First-principles data

## B8EuF32Mg3 (space group P1, No. 1)
HSE results
calculated Eg: 4.5 eV

## KPtBi (space group I4/mmm)
r2SCAN+rVV10 results
formation energy: -0.3 eV atom⁻¹

## Gd2Mo3O12 (space group P-421m)
r²SCAN results
formation energy: -2.7 eV atom⁻¹

## BaMgMoO6Sr (space group F-43m, No. 216), (210)-oriented surface
r²SCAN results
γ_surf: 1.2 J m⁻²

## PbLa2Sb2Te2Se (space group P4/nmm)
GGA-PBEsol results
average volume per atom: 30 Å³ per atom

## NaSrPaZrO6 (space group Pc)
r²SCAN results
average volume per atom: 14 Å³ per atom

## Ag6Sb3Sn6Te16W (space group R-3m, No. 166)
r²SCAN results
remark: the magnetic order is undecided
magnetic moment per atom: 0.1 μ_B/atom

## Bi2CuLa (space group P4/nmm, No. 129)
r2SCAN+rVV10 results
density: 9.77 g cm⁻³
E_hull (compound itself excluded from the hull): 5 meV per atom
cohesive energy (E_coh): 4.02 eV atom⁻¹
N(EF): 0.31 per eV per atom